Computed values

La5RhSb2 (Pnma) by r²SCAN+rVV10 => crystallographic density D$_x$ 7.00 g/cm³, signed distance to the hull of all other phases (positive above) -14 meV/atom, cohesive energy of the solid 5.11 eV atom⁻¹, N(E$_F$) 0.79 per eV per atom
strontium calcium palladium oxide Sr$_{24}$Ca$_7$PdO$_{32}$ (R3m) by r2SCAN meta-GGA => formation enthalpy -2.9 eV atom⁻¹